At the r²SCAN ΔSCF on r²SCAN+rVV10 geometries level, a surface O atom (bonded to Si, and to Si of the adsorbate; level with the adsorbate-free surface's top heavy atom) beside the adsorbed product of the step O-H* + SiH2(NEt2)2 → O-SiH2(NEt2)* + HNEt2 on α-cristobalite SiO$_{2}$(101) with 4.9 Q³ silanols/nm² (surface coverage 0.61 nm⁻²) (remark: its lab check passed, but had no case like this; the product may have lower forms) shows an O 1s core-electron binding energy (CEBE) from the adsorbate-free substrate's vacuum level on a scale anchored to one measured line of 537.95 eV, an O 1s relative binding energy (substrate line set to zero) of -0.02 eV, an O 1s BE shift from the substrate line (initial-state part only) of 0.00 eV and a final-state component of the O 1s CLS (referenced to the substrate line) of -0.02 eV.